DFT results

With r²SCAN, we obtain for Ga2Co3Ge2 (Cmmm) a formation energy from the elements of -0.03 eV atom⁻¹.
With r²SCAN, we obtain for Hf3TiO2(AsO4)4 (Cm) a formation energy from the elements of -2.43 eV atom⁻¹.
With BEEF-vdW, we obtain for Al20Pt6RhLi9 (C2/m) a formation energy from the elements of -0.61 eV atom⁻¹.
Calculations on PbTi3C2 (P63/mmc) with r²SCAN yield a formation energy from the elements of -0.81 eV atom⁻¹.